DFT results

ZnFeGe in Pmmm
functional: r2SCAN meta-GGA
remark: metallic, and in good metals electrons carry most of the heat
bulk over shear modulus: 1.70
longitudinal sound speed: 4.93 km/s
transverse sound speed: 2.83 km/s
mean sound speed: 3.14 km/s
Debye temperature: 375 K
minimum lattice thermal conductivity: 0.95 W/(m K)

PaPo₂ in Immm
functional: r²SCAN+rVV10
calculated band gap: 0.00 eV